DFT results

| Formula | Space group | Method | Result |
|---|---|---|---|
| cubic EuPtGe | P2₁3 | DFT (r2SCAN) | electrons per atom (filled shells, Ge 4s) 1.4; band centre from the Fermi level (filled shells, Ge 4s) -9.09 eV; electrons per atom (filled shells, Ge 4p) 2.9; band centre from the Fermi level (filled shells, Ge 4p) -3.22 eV |
| tetragonal LaNi₂GaSi | P4/nmm | DFT (r2SCAN) | formation energy -0.69 eV per atom |